Hf2CN (space group P4/mmm) by MACE-MPA-0 (machine-learned potential) => average volume per atom 11.9 Å3/atom
ordered AlSb0.5As0.5 (space group P-4m2) by PBEsol+D3(BJ) => average volume per atom 25.2 Å3/atom
Cd2HfTiO6 (space group R3) by SevenNet-l3i5 (machine-learned potential) => average volume per atom 12.3 Å3/atom
ordered ZnS0.5Se0.5 (space group R3m) by DFT-PBEsol => average volume per atom 20.8 Å3/atom